Calculated properties

Task: estimate the r2SCAN+rVV10 result for orthorhombic Pca2₁ ZrO2 (pinned to the (011) surface mesh of the polar phase at +3% biaxial strain, own lowest-energy film orientation).
Answer: average Bader charge of Zr 2.69 e and average Bader charge of O -1.34 e

Q: What does r2SCAN+rVV10 give for O-deficient orthorhombic Pca2_1 ZrO2 with uncompensated vacancies on 3.12% of the O sites (epitaxially matched to polar-phase (001) at 0% in-plane biaxial strain, oriented to minimize its own energy, Zr32O62 cell)?
A: The average Bader charge of Zr is 2.61 e and the average Bader charge of O is -1.35 e.